We ran PBE0-D3(BJ)//ωB97X-D3(BJ) on the gas-phase proton-transfer reaction SiH3CH3 + HCl → SiH3Cl + CH4 (remark: the same calculation in ωB97M-V missed its lab check on activation energies) and found that its ΔH‡ (298 K, singlet path, vs. separated reactants) is 150.6 kJ mol⁻¹.
We ran ωB97M-V//ωB97X-D3(BJ) on the gas-phase dissociation HfCp2Me2⁺ → HfCpMe2 + Cp⁺ (remark: not checked against measurements) and found that its 0 K dissociation energy is 5.01 eV.
When an adlayer of SiCl on the Si termination of MnP-type RhSi(011) in the b < a < c setting (1.58 nm² of surface per periodic cell) is calculated with rev-vdW-DF2, the work function at a coverage of 12.6 per nm² is 5.71 eV and the layer-averaged Bader charge of the adsorbates at a surface density of 12.6 nm⁻² is 0.19 e.
When tetragonal (P42/nmc) Hf0.5Zr0.5O2 with Y on 6.25% of the cation sites and compensating vacancies on 1.56% of the O sites (clamped to the polar phase's (001) plane at -3% biaxial strain, in its own lowest orientation, one quasi-random Hf15Zr15Y2O63 cell) is calculated with r2SCAN (remark: the same calculation in r2SCAN+rVV10 missed its lab check), the energy referenced to the polar Pca21 film is -4.9 meV per formula unit.
We ran HSE06 on the arsenic–hydrogen complex (As_Si–H_i) in α-quartz SiO2 (net magnetization 0 μB (q = 0), 1 μB (q = -1)) (remark: it has rearranged away from the named sites; one charge is never the lowest (negative U)) and found that its (0/-) level relative to the valence band maximum is 7.14 eV and its (0/-) level's depth below the conduction band minimum is 0.68 eV.
When the reaction Ru(tmm)(CO)3 → C7H5O3Ru* + H* (by C-H scission; Ru(tmm)(CO)3 = tricarbonyl(trimethylenemethane)ruthenium) at a full inhibitor layer of acetylacetone (enol) (bound by Hacac → C5H7O2* + ½ H2; 2.7 per nm²) on pristine W(110) (1.48 nm² periodic slab, gas held at 10 Pa) is calculated with transition-state theory on optB88-vdW//r²SCAN+rVV10 (remark: not checked against measurements; assumes that the H is carried off; from a constrained structure, not a true saddle; the top may be a constrained point on the way into the layer; with estimated vibrations), the log10 of the net turnover frequency in s⁻¹ at 150 °C, neglecting competing reactions is -28.8, the log10 of the net turnover frequency in s⁻¹ at 250 °C, neglecting competing reactions is -24.0 and the log10 of the net turnover frequency in s⁻¹ at 350 °C, neglecting competing reactions is -20.8.
We ran ωB97M-V//ωB97X-D3(BJ) on gaseous HfCp(NMe2)3 (name: (cyclopentadienyl)tris(dimethylamido)hafnium) (remark: not checked against measurements) and found that its vertical ionization potential is 7.19 eV and its adiabatic ionization energy (AIE) is 6.76 eV.
When the reaction Ga* + 3 F* + HCOOH(g) → Ga vacancy + GaF2(HCOO)(g) + HF(g) at a top Ga atom (originally bonded to 5 F) on five-coordinate site of GaF3(01-12) (simulation cell with a 2.01 nm² cross-section parallel to the surface) is calculated with r²SCAN+rVV10 (remark: this method missed its lab check on which materials etch), the energy of the overall reaction per atom removed is 4.29 eV.